Relaxed structures from a DFT study of a free-standing (111) film of 5 cation layers cut from polar orthorhombic (Pca21) HfO2; polar axis c, with 1 × (O replaced by N on the positive face and O replaced by F on the negative face) per 45 Å² cell

They can include metastable forms, forms that only their symmetry keeps from distorting, and reference structures, such as a clean host or a free molecule. Many lattices were held, and may come from another functional. Learned potentials proposed many of the starting structures, and made any amorphous part.

A film (1 F, 20 Hf, 1 N and 38 O atoms), relaxed in r2SCAN+rVV10:
60
Lattice="7.1084 0 0 3.5377 6.319 0 0 0 28" pbc="T T F"
O 1.013 0.03 7.011
O 8.676 5.727 7.137
O 3.565 2.463 7.193
O 6.885 2.52 7.703
Hf 3.421 4.932 7.862
Hf 5.127 1.365 8.016
Hf 1.802 1.616 7.958
Hf 7.192 4.563 8.3
O 3.326 0.292 8.65
O 9.027 3.644 8.771
O 5.119 4.357 8.823
O 6.435 0.058 9.207
O 4.673 1.983 9.934
O 1.558 1.401 10.004
N 7.209 4.6 10.333
Hf 3.451 0.416 10.793
Hf 5.362 3.695 10.881
Hf 8.767 3.333 10.97
Hf 7.114 0.244 11.123
O 3.354 4.457 11.056
O 6.92 2.266 11.629
O 5.393 5.744 11.764
O 5.137 0.174 11.909
O 2.847 1.978 12.144
O 8.188 4.013 12.943
O 5.131 3.415 12.979
O 7.195 0.271 13.34
Hf 6.988 2.449 13.741
Hf 5.199 5.318 13.922
Hf 8.869 5.684 13.855
Hf 3.552 2.232 14.02
O 3.35 0.119 14.063
O 3.346 4.27 14.558
O 5.406 1.424 14.71
O 1.569 2.136 14.827
O 6.394 3.997 15.087
O 4.62 5.985 15.878
O 8.686 5.424 15.956
O 3.62 2.28 16.271
Hf 3.417 4.446 16.667
Hf 1.774 1.339 16.781
Hf 5.186 1.028 16.913
O 6.895 2.122 16.99
Hf 7.098 4.251 16.957
O 6.879 6.262 17.514
O 8.94 3.425 17.635
O 5.121 4.087 17.753
O 9.976 5.995 18.048
O 4.562 1.698 18.842
O 1.575 1.141 18.853
O 7.175 4.313 19.205
Hf 3.413 0.088 19.694
Hf 8.669 2.966 19.703
Hf 5.278 3.44 19.684
Hf 10.489 6.287 19.949
O 3.278 4.014 19.998
O 6.84 2.1 20.43
O 5.247 5.445 20.479
O 8.647 6.066 20.672
F 2.725 1.652 20.989
